reaction Ge$_2$H$_6$(g) + e⁻ → GeH$_2$(GeH$_3$)⁻(g) + H(g) / r²SCAN-D4//ωB97X-D3(BJ) (remark: not checked against measurements) / thermochemical onset at 0 K 1.33 eV
an isolated pair of neutral Zn and Ag atoms, lowest electronic state found, relative to the separate atoms / scalar-relativistic r²SCAN (remark: not checked against measurements) / interaction energy at a separation of 0.3 Å 8817.4 eV / interaction energy at a separation of 0.35 Å 5910.3 eV / interaction energy at a separation of 0.4 Å 4112.1 eV / interaction energy at a separation of 0.45 Å 2968.2 eV / interaction energy at a separation of 0.5 Å 2133.0 eV / interaction energy at a separation of 0.6 Å 1120.1 eV
ionizing collision of an electron with a free SeI$_2$ molecule producing SeI + I⁺ + 2e / ωB97M-V//ωB97X-D3(BJ) (remark: not checked against measurements) / thermochemical onset at 0 K 11.72 eV
α-cristobalite SiO$_2$(101) with 4.9 single Si-OH groups per nm², reaction O-BCl2* + NH3 → O-BCl(NH2)* + HCl (co-reactant's ligand exchange; following O-H* + BCl3 → O-BCl2* + HCl; the grafted B is bonded to one O of the surface), 1.63 nm² cell / transition-state theory on HSE06-D3(BJ)//r²SCAN+rVV10 (remark: r2SCAN+rVV10 missed its lab check on barriers; the products lie above the transition state) / log₁₀ of the first-order rate constant for reaction from the adsorbed state, in s⁻¹, at 100 °C 0.4 / log₁₀ of the first-order rate constant for reaction from the adsorbed state, in s⁻¹, at 200 °C 3.2 / log₁₀ of the first-order rate constant for reaction from the adsorbed state, in s⁻¹, at 300 °C 5.0 / log₁₀ of the first-order rate constant for reaction from the adsorbed state, in s⁻¹, at 400 °C 6.2
bare Ru(0001) surface, reaction RuO4 → RuO3* + O* at a full inhibitor layer of iodoethane (bound by EtI → C2H4* + I* + ½ H2; 2.5 per nm²), 1.57 nm² cell, gas at 10 Pa / transition-state theory on optB88-vdW//r²SCAN+rVV10 (remark: not checked against measurements; from a constrained structure, not a true saddle; the inhibitors move aside, over an unknown barrier; with estimated vibrations) / base-10 logarithm of the reverse rate coefficient in s⁻¹ at 250 °C 10.4 / log10 of the reaction probability per surface collision at 250 °C 0.0
F interstitial in an amorphous In-Ga mixed oxide (In:Ga = 3:1 by moles of metal), at a site where it rests at charge -1 as a fluoride ion, with F bonded to Ga at 1.95 Å, In at 2.33 Å, Fermi level at the conduction band minimum, against ½F2 / r²SCAN (remark: a learned potential made the glass; not checked against measurements; one site in one model) / formation energy in charge state -1 -2.60 eV
dissociation of adsorbed CH$_3$CH$_2$CHCH$_2$ into adsorbed CH$_3$CHCHCH$_2$ and H on Rh(111) / optB88-vdW//rev-vdW-DF2 (remark: the same calculation in rev-vdW-DF2 missed its lab check) / activation energy (E$_a$) relative to the adsorbed reactant state 0.30 eV / apparent activation energy relative to the gas-phase reactant -0.98 eV
the aqueous cleavage of the Ge-O bond of Ge(OH)2F-OSiH3 (a cluster model of SiGe's oxide) by HCl, 3 further explicit waters, etchant at 1 mol/L, its parts already together, associative path / LC-ωPBE-D3(BJ)/SMD//B3LYP-D4 (remark: this method missed its lab check; the change with temperature is unreliable) / log10 of the reaction rate per bond in 1/s from the Eyring equation at 80 °C with the preassociated etchant complex at 1 M 6.6